First-principles data

- Ru2AgCu4 (R3m, rhombohedral), +2.25% biaxial strain in the (0001) plane: r²SCAN strain along the (0001) plane normal -1.756 %
- 6R-TaS2, -4.5% biaxial strain in the (0001) plane: r2SCAN+D3(BJ) strain along the (0001) plane normal 1.540 %
- W2MoSe4Te2 (P3m1, trigonal), -0.75% biaxial strain in the (0001) plane: HSE06+D3 strain along the (0001) plane normal 0.256 %
- TlGaF6 (R-3, rhombohedral), +3% biaxial strain in the (0001) plane: HSE06 strain along the (0001) plane normal -1.754 %